* Ca₃SSe₂ (P3̄m1), at 1 GPa: GGA-PBEsol (remark: without LO-TO splitting) maximum zone-center phonon frequency (no LO-TO splitting) 291 cm⁻¹
* InAl₄P₅ (R3m), +1% biaxial strain in the (0001) plane: GFN1-xTB (tight binding) average volume per atom 22.8 Å3/atom
* V₅Al (Cmmm): MS-B86bl calculated bandgap energy 0.00 eV
* Zn₆S₅Se (R3m): Stillinger-Weber (force field) average volume per atom 20.3 Å3/atom
* Sr₂CuO₄ (I4/mmm): HISS average volume per atom 12.8 Å3/atom
* Ga2Al3N5 (Imm2), at 15 GPa: PET-OMat-S (machine-learned potential) average volume per atom 10.3 Å3/atom
* Rb₂Mg₂AsSb (P4mm): optPBE-vdW lowest optical phonon frequency at Γ (imaginary shown as negative) 64.08 cm⁻¹
* Rb₂Ca₂H₄ClF (I4/mmm): DFT-LDA heat of formation -1.32 eV/atom
* Cs₅H₃F₂ (C2/m), +1.2% biaxial strain in the (001) plane: GGA-PBEsol (remark: without LO-TO splitting) maximum zone-center phonon frequency (no LO-TO splitting) 645 cm⁻¹
* Ga5Al2P3Sb4 (R3m), at 4.5 GPa: r2SCAN meta-GGA relative volume change -5.949 %
* B2 ZnMn (Pm-3m), on the lattice of TaMn: AM05 net spin moment 1.55 μB per atom
* MoP (P-6m2), +2.25% shear strain between [11-20] and [1-100]: HSE06 hybrid DFT lowest optical phonon frequency at Γ (imaginary shown as negative) 420.4 cm⁻¹
* Nb₄Co₃Ir (I4/mmm), -1.5% uniaxial strain along [110]: GGA-PBEsol average volume per atom 14.2 Å3/atom
* ZrW₂B₂ (I4/mmm): SevenNet-0 (machine-learned potential) lowest optical phonon frequency at Γ (imaginary shown as negative) 69.93 cm⁻¹
* MnGaAl₂ (I4/mmm): GGA-PBEsol average volume per atom 13.7 Å3/atom
* Be₅Pt (F4̄3m), -2.4% biaxial strain in the (001) plane: r2SCAN meta-GGA strain-induced change in total energy 15.50 meV per atom, direction-averaged in-plane stress σ_ip (positive for tension) -12.20 GPa